DFT results

| Crystal | Space group | Case | Theory | Remark | Result |
|---|---|---|---|---|---|
| Cu2ZnSnSe2S2 | Fmm2 | interstitial F | a hydrogen-like model (on r2SCAN's band mass) | a hydrogen-like estimate | EA − EV 0.04 eV; min(ET − EV, EC − ET) for the deepest defect level 0.04 eV |
| caesium bismuth bromide perovskite | - | - | r2SCAN+rVV10 | - | magnetic moment per atom 0.00 μB/atom |
| As3Se4 | R-3m | - | r2SCAN+D4 | - | mass per unit volume 5.62 g/cc; ΔE vs. competing phases 141 meV atom⁻¹; N(EF) 0.44 per eV per atom |
| Ca₂Rh₂As | #15 | - | r²SCAN | - | bulk modulus 81 GPa |
| GdFeB₄ | #55 | - | r²SCAN | - | bulk modulus 192 GPa |
| KCuO | I4/mmm | (001) surface | r²SCAN | - | surface energy γ 0.34 J m⁻² |
| spinel zinc aluminum sulfide | - | V(S)⁰ center, S-rich growth conditions | r²SCAN | - | defect formation energy 4.02 eV |
| (211)-oriented B2 ScIr surface | #221 | - | r2SCAN+rVV10 | - | surface energy γ 2.56 J m⁻² |